Within r2SCAN+rVV10, monoclinic (P21/c) Hf0.5Zr0.5O2 with Ce on 3.12% of the cation sites (stress-free, one quasi-random Zr16Hf15CeO64 cell) is found to have an effective coordination number of cerium of 6.7, an average first-shell bond length of Ce of 2.247 Å, an effective coordination number of hafnium of 6.7, an average first-shell bond length of Hf of 2.130 Å, an effective coordination number of zirconium of 6.7 and an average first-shell bond length of Zr of 2.142 Å.
Within r2SCAN+rVV10, orthorhombic antipolar HfO2 (space group No. 61, Pbca) containing cerium on 12.5% of its cation sites (stress-free, one quasi-random Hf28Ce4O64 cell) is found to have an effective coordination number of cerium of 6.8, an average first-shell bond length of Ce of 2.265 Å, an effective coordination number of hafnium of 6.8, an average first-shell bond length of Hf of 2.139 Å, an effective coordination number of oxygen of 3.4 and an average first-shell bond length of O of 2.148 Å.
Within r2SCAN+rVV10, Ce-doped polar orthorhombic Hf0.5Zr0.5O2 (Pca2₁) with Ce on 25% of cation sites (stress-free, one quasi-random Hf12Zr12Ce8O64 cell) is found to have an effective coordination number of cerium of 6.8, an average first-shell bond length of Ce of 2.278 Å, an effective coordination number of hafnium of 6.7, an average first-shell bond length of Hf of 2.139 Å, an effective coordination number of zirconium of 6.7 and an average first-shell bond length of Zr of 2.155 Å.
Within r2SCAN+rVV10, polar orthorhombic (Pca21) HfO2 with Ce on 6.25% of the cation sites (stress-free, one quasi-random Hf30Ce2O64 cell) is found to have an effective coordination number of cerium of 6.7, an average first-shell bond length of Ce of 2.260 Å, an effective coordination number of hafnium of 6.8, an average first-shell bond length of Hf of 2.134 Å, an effective coordination number of oxygen of 3.4 and an average first-shell bond length of O of 2.138 Å.
monoclinic (P21/c) Hf0.5Zr0.5O2 with Ce on 9.38% of the cation sites (stress-free, one quasi-random Zr15Hf14Ce3O64 cell) was studied in r2SCAN+rVV10, where its effective coordination number of cerium equals 6.7, its average first-shell bond length of Ce equals 2.251 Å, its effective coordination number of hafnium equals 6.7, its average first-shell bond length of Hf equals 2.132 Å, its effective coordination number of zirconium equals 6.7 and its average first-shell bond length of Zr equals 2.145 Å.
tetragonal (P42/nmc) HfO2 with Ce on 6.25% of the cation sites (clamped to the polar phase's (001) plane at -3% biaxial strain, in its own lowest orientation, one quasi-random Hf30Ce2O64 cell) was studied in r2SCAN+rVV10, where its effective coordination number of cerium equals 7.4, its average first-shell bond length of Ce equals 2.270 Å, its effective coordination number of hafnium equals 6.5, its average first-shell bond length of Hf equals 2.122 Å, its effective coordination number of oxygen equals 3.3 and its average first-shell bond length of O equals 2.130 Å.
Within r2SCAN+rVV10, polar orthorhombic (Pca21) ZrO2 with Ce on 12.5% of the cation sites (stress-free, one quasi-random Zr28Ce4O64 cell) is found to have an effective coordination number of cerium of 6.8, an average first-shell bond length of Ce of 2.272 Å, an effective coordination number of zirconium of 6.7, an average first-shell bond length of Zr of 2.150 Å, an effective coordination number of oxygen of 3.4 and an average first-shell bond length of O of 2.160 Å.
monoclinic HfO2, space group P21/c, with Ce substituted on 12.5% of the cation sublattice (clamped to the polar phase's (111) plane at +2% biaxial strain, in its own lowest orientation, one quasi-random Hf28Ce4O64 cell) was studied in r2SCAN+rVV10, where its effective coordination number of cerium equals 6.6, its average first-shell bond length of Ce equals 2.251 Å, its effective coordination number of hafnium equals 6.7, its average first-shell bond length of Hf equals 2.131 Å, its effective coordination number of oxygen equals 3.3 and its average first-shell bond length of O equals 2.139 Å.
Ce-doped tetragonal Hf0.5Zr0.5O2 (P42/nmc) with 6.25% of the cation sites substituted (clamped to the polar phase's (111) plane at 0% biaxial strain, in its own lowest orientation, one quasi-random Hf15Zr15Ce2O64 cell) was studied in r2SCAN+rVV10, where its effective coordination number of cerium equals 7.5, its average first-shell bond length of Ce equals 2.292 Å, its effective coordination number of hafnium equals 6.5, its average first-shell bond length of Hf equals 2.140 Å, its effective coordination number of zirconium equals 6.7 and its average first-shell bond length of Zr equals 2.157 Å.
Within r2SCAN+rVV10, orthorhombic antipolar ZrO2 (space group No. 61, Pbca) containing cerium on 3.12% of its cation sites (stress-free, one quasi-random Zr31CeO64 cell) is found to have an effective coordination number of cerium of 6.8, an average first-shell bond length of Ce of 2.264 Å, an effective coordination number of zirconium of 6.8, an average first-shell bond length of Zr of 2.151 Å, an effective coordination number of oxygen of 3.4 and an average first-shell bond length of O of 2.151 Å.
Ce-substituted tetragonal ZrO2 (P42/nmc) with a dopant cation fraction of 12.5% and dopant clustering on neighboring sites (stress-free, Zr28Ce4O64 cell) was studied in r2SCAN+rVV10, where its effective coordination number of cerium equals 7.6, its average first-shell bond length of Ce equals 2.293 Å, its effective coordination number of zirconium equals 6.7, its average first-shell bond length of Zr equals 2.160 Å, its effective coordination number of oxygen equals 3.4 and its average first-shell bond length of O equals 2.175 Å.
monoclinic Hf0.25Zr0.75O2, space group P21/c, with Ce substituted on 6.25% of the cation sublattice (stress-free, one quasi-random Zr23Hf7Ce2O64 cell) was studied in r2SCAN+rVV10, where its effective coordination number of cerium equals 6.7, its average first-shell bond length of Ce equals 2.251 Å, its effective coordination number of zirconium equals 6.7, its average first-shell bond length of Zr equals 2.145 Å, its effective coordination number of hafnium equals 6.7 and its average first-shell bond length of Hf equals 2.132 Å.
polar orthorhombic (Pca21) ZrO2 with Ce on 25% of the cation sites (stress-free, one quasi-random Zr24Ce8O64 cell) was studied in r2SCAN+rVV10 (remark: the polar phase is strongly distorted), where its effective coordination number of cerium equals 6.9, its average first-shell bond length of Ce equals 2.284 Å, its effective coordination number of zirconium equals 6.6, its average first-shell bond length of Zr equals 2.153 Å, its effective coordination number of oxygen equals 3.3 and its average first-shell bond length of O equals 2.177 Å.
Within r2SCAN+rVV10, antipolar orthorhombic (Pbca) ZrO2 with Ce on 9.38% of the cation sites (stress-free, one quasi-random Zr29Ce3O64 cell) is found to have an effective coordination number of cerium of 6.8, an average first-shell bond length of Ce of 2.268 Å, an effective coordination number of zirconium of 6.8, an average first-shell bond length of Zr of 2.153 Å, an effective coordination number of oxygen of 3.4 and an average first-shell bond length of O of 2.159 Å.
Ce-doped polar orthorhombic Hf0.5Zr0.5O2 (Pca2₁) with Ce on 12.5% of cation sites ((001) film at -2% biaxial strain, one quasi-random Hf14Zr14Ce4O64 cell) was studied in r2SCAN+rVV10, where its effective coordination number of cerium equals 6.8, its average first-shell bond length of Ce equals 2.256 Å, its effective coordination number of hafnium equals 6.8, its average first-shell bond length of Hf equals 2.122 Å, its effective coordination number of zirconium equals 6.8 and its average first-shell bond length of Zr equals 2.133 Å.
Ce-doped tetragonal Hf0.5Zr0.5O2 (P42/nmc) with 6.25% of the cation sites substituted (stress-free, one quasi-random Hf15Zr15Ce2O64 cell) was studied in r2SCAN+rVV10, where its effective coordination number of cerium equals 7.6, its average first-shell bond length of Ce equals 2.292 Å, its effective coordination number of hafnium equals 6.6, its average first-shell bond length of Hf equals 2.141 Å, its effective coordination number of zirconium equals 6.8 and its average first-shell bond length of Zr equals 2.159 Å.